1. AlInGa₄P₄Sb₂ (C2): DFT (r2SCAN) calculated band gap 0.86 eV
2. MnPtNi4 (Cmmm), +0.75% uniaxial strain along [100]: DFT (PBEsol) calculated band gap 0.00 eV